r2SCAN run on Br1 Cs2 Hf1 I5 in I4mm, No. 107, S_Br defect, substituted fraction x = 1/4 finished: substitution energy = 2.40 eV
vdW-DF-cx run on As2 Ca2 Ra1(10-11) slab in P-3m1, No. 164, thickness t = 11.2 Å (remark: doubtful: it includes the strain energy of another functional's geometry) finished: surface energy = 0.54 J/m²
PBEsol run on Ag1 Ca2 Pd3 in R-3m, No. 166, Y_Ca defect, 12.5% Y doping finished: density of states within about 0.4 eV of the Fermi level = 0.429 states/eV per atom
GW (G₀W₀@r2SCAN) run on Ba1 Mn1 O7 P2 in P-1, No. 2 finished: calculated band gap = 5.85 eV
r2SCAN run on γ-molybdenum monocarbide in P-6m2, No. 187, Ga_Mo defect, substituted fraction x = 1/18 finished: density of states within about 0.4 eV of the Fermi level = 0.282 states/eV per atom
LDA run on RbBrF2 in R-3m, (11-20) surface, 9.1 Å film finished: ionization potential = 6.18 eV
HISS run on Bi1 Cl6 Li2 Rb1 in R-3, No. 148 finished: mean electron mass = 0.99 electron masses
PBEsol run on Cd3 Mg2 S3 Te2(11-20) slab in R3m, No. 160, thickness t = 4.3 Å finished: electron affinity = 3.50 eV
BEEF-vdW run on sodium scandium diphosphate in C2, No. 5 (remark: doubtful) finished: mean electron mass = 3.44 electron masses
PBEsol run on Sn8Ge7Si in P3m1 (remark: doubtful) finished: density of states within about 0.4 eV of the Fermi level = 0.167 states/eV per atom
HSE06 run on Ba1 Pd2 Sb1 Sn1 in P21/m, No. 11 (remark: doubtful: it includes the strain energy of another functional's geometry) finished: energy of formation = -0.92 eV per atom
SevenNet-0 (machine-learned potential) run on LaAu6 in C2/c finished: volume = 20.7 Å³ per atom
r2SCAN run on Li2 Os2 Pb1 Sn1 V2 in P-4m2, No. 115 finished: energy of mixing from LiVOsSn and LiVOsPb in the F-43m structure = -0.362 meV/atom
optPBE-vdW run on Ni6Ge2Si in P-62m, (10-10) surface, 22.2 Å film finished: work function = 5.01 eV
HSE06 run on Au1 Ba2 P1(110) slab in Fm-3m, No. 225, thickness t = 11.0 Å finished: calculated band gap = 0.97 eV
PBEsol run on Li2S in P63/mmc, (11-20) surface, 7.8 Å film finished: surface energy = 0.49 J/m²
PBEsol run on RbCo3O6 in C2/m, (010) surface, 8.4 Å film finished: net moment = 0.40 μB per atom
r2SCAN run on potassium hexafluoroarsenate(010) slab in C2/m, No. 12, thickness t = 15.4 Å finished: calculated band gap = 6.61 eV
LDA run on Sc2CoSnO6 in R3 finished: largest spin moment on one atom = 2.543 μB
HSE06 run on TiGa2F8 in C2/m, (010) surface, 6.9 Å film finished: mean distance to the nearest neighbour = 1.838 Å, distance between the film's outermost nuclei = 6.052 Å, shortest distance between two atoms = 1.735 Å
r2SCAN run on B1 F5 Ni1 in C2/c, No. 15, S_F defect (site 1 of 3), substituted fraction x = 1/20 (remark: not the ground state) finished: substitution energy = 4.44 eV
HSEsol run on In3 Ir1(100) slab in Pnma, No. 62, thickness t = 7.5 Å finished: density of states within about 0.4 eV of the Fermi level = 0.373 states/eV per atom
SevenNet-l3i5 (machine-learned potential) run on BaSr3Sb2O in I4mm finished: lowest optical phonon at the zone centre (negative if imaginary) = 48.07 cm⁻¹
PBEsol run on GeO2 in C2/m, (100) surface, 13.7 Å film finished: calculated smallest direct gap = 2.300 eV [experimental value: bulk GeO2 (rutile, P42/mnm): band gap = 4.6 eV]